With r2SCAN meta-GGA, we obtain for CaGe3Zn4 (P4/mmm, No. 123) an average volume of calcium atoms by Bader partitioning of 14.6 Å³, an average volume of zinc atoms by Bader partitioning of 16.0 Å³ and an average volume of germanium atoms by Bader partitioning of 23.4 Å³.
Calculations on Ca2In3Pd2 (C2/m, No. 12) with r2SCAN meta-GGA yield an average volume of calcium atoms by Bader partitioning of 14.8 Å³, an average volume of palladium atoms by Bader partitioning of 26.1 Å³ and an average volume of indium atoms by Bader partitioning of 26.2 Å³.
Calculations on Fe3Ni2Pd (Cmmm, No. 65) with r2SCAN meta-GGA yield an average volume of iron atoms by Bader partitioning of 10.9 Å³, an average volume of nickel atoms by Bader partitioning of 11.8 Å³ and an average volume of palladium atoms by Bader partitioning of 15.9 Å³.
With r2SCAN+U+rVV10, we obtain for Br3RbTi (P-1, No. 2) an average volume of rubidium atoms by Bader partitioning of 29.7 Å³, an average volume of titanium atoms by Bader partitioning of 12.2 Å³ and an average volume of bromine atoms by Bader partitioning of 37.4 Å³.
With r2SCAN+rVV10, we obtain for C38H34N6O2 (P-1, No. 2) an average volume of carbon atoms by Bader partitioning of 10.3 Å³, an average volume of hydrogen atoms by Bader partitioning of 6.2 Å³, an average volume of oxygen atoms by Bader partitioning of 16.3 Å³ and an average volume of nitrogen atoms by Bader partitioning of 18.9 Å³.
With r2SCAN meta-GGA, we obtain for Ca4CuIr (C2/c, No. 15) an average volume of calcium atoms by Bader partitioning of 18.8 Å³, an average volume of iridium atoms by Bader partitioning of 41.8 Å³ and an average volume of copper atoms by Bader partitioning of 50.4 Å³.
Calculations on C18H14N2O2 (P-1, No. 2) with r2SCAN+rVV10 yield an average volume of carbon atoms by Bader partitioning of 10.2 Å³, an average volume of hydrogen atoms by Bader partitioning of 6.1 Å³, an average volume of oxygen atoms by Bader partitioning of 15.5 Å³ and an average volume of nitrogen atoms by Bader partitioning of 12.2 Å³.
Calculations on AlMo2Sc (F-43m, No. 216) with r2SCAN meta-GGA yield an average volume of scandium atoms by Bader partitioning of 10.2 Å³, an average volume of molybdenum atoms by Bader partitioning of 20.7 Å³ and an average volume of aluminum atoms by Bader partitioning of 14.4 Å³.
With r2SCAN meta-GGA, we obtain for Pd5Pt2Zn4 (C2/m, No. 12) an average volume of palladium atoms by Bader partitioning of 15.8 Å³, an average volume of platinum atoms by Bader partitioning of 18.0 Å³ and an average volume of zinc atoms by Bader partitioning of 10.9 Å³.
Calculations on GdLiPbSe3 (C2/m, No. 12) with r2SCAN+rVV10 yield an average volume of lithium atoms by Bader partitioning of 4.0 Å³, an average volume of lead atoms by Bader partitioning of 25.4 Å³, an average volume of gadolinium atoms by Bader partitioning of 17.2 Å³ and an average volume of selenium atoms by Bader partitioning of 35.1 Å³.
With r2SCAN+rVV10, we obtain for InLaMnSe3 (P2_1/m, No. 11) an average volume of lanthanum atoms by Bader partitioning of 22.0 Å³, an average volume of manganese atoms by Bader partitioning of 14.0 Å³, an average volume of indium atoms by Bader partitioning of 31.0 Å³ and an average volume of selenium atoms by Bader partitioning of 32.7 Å³.
Calculations on PuO3 (Pm-3m) with r2SCAN+U yield an average volume of plutonium atoms by Bader partitioning of 14.1 Å³ and an average volume of oxygen atoms by Bader partitioning of 16.6 Å³.
Calculations on Sc3Rh4Ga2 (P-3m1) with r2SCAN meta-GGA yield an average volume of scandium atoms by Bader partitioning of 10.3 Å³, an average volume of rhodium atoms by Bader partitioning of 20.2 Å³ and an average volume of gallium atoms by Bader partitioning of 14.4 Å³.
With r2SCAN meta-GGA, we obtain for Cs2F5Pb (Immm, No. 71) an average volume of cesium atoms by Bader partitioning of 37.7 Å³, an average volume of lead atoms by Bader partitioning of 17.4 Å³ and an average volume of fluorine atoms by Bader partitioning of 18.4 Å³.
With r2SCAN+rVV10, we obtain for KTlGeS3 (C2/m) an average volume of potassium atoms by Bader partitioning of 22.2 Å³, an average volume of thallium atoms by Bader partitioning of 30.4 Å³, an average volume of germanium atoms by Bader partitioning of 12.8 Å³ and an average volume of sulfur atoms by Bader partitioning of 32.4 Å³.
With r2SCAN meta-GGA, we obtain for BCu3Ni3Zn2 (P-62m, No. 189) an average volume of nickel atoms by Bader partitioning of 11.1 Å³, an average volume of copper atoms by Bader partitioning of 11.4 Å³, an average volume of zinc atoms by Bader partitioning of 11.5 Å³ and an average volume of boron atoms by Bader partitioning of 7.1 Å³.